With r2SCAN, we obtain for the copper germanide Cu₇Ge (P6̄m2, #187) a B_0 of 155 GPa.